HISS gives N on Si's site with added H near the interface of nitrided SiO2 on Si(001) (7.6 Å into the Si from interface 1) (remark: one site in one model; shallow levels aren't counted; the passivant doesn't stay bonded at the defect) a stable charge across the gap of Si of 0.00 e.